* monoclinic Ag2VBr6 in C2/c: r2SCAN+U+rVV10 net spin moment 0.11 Bohr magnetons per atom
* C4H8O8V in Aea2: r2SCAN+U+rVV10 net spin moment 0.05 Bohr magnetons per atom
* cubic Ba2YHfO6 in Fm-3m: r2SCAN net spin moment 0.10 Bohr magnetons per atom
* monoclinic Y2Co2SnGeC in Cm: r2SCAN net spin moment 0.00 Bohr magnetons per atom
* Ca3Y in P4/nmm: r2SCAN net spin moment 0.13 Bohr magnetons per atom
* monoclinic Y6Cu2C in P21/c: r2SCAN net spin moment 0.10 Bohr magnetons per atom
* tetragonal LaCeOs2As2O2 in P4mm: r2SCAN net spin moment 0.00 Bohr magnetons per atom
* tetragonal FePd9Ga2 in P4/mmm: r2SCAN net spin moment 0.00 Bohr magnetons per atom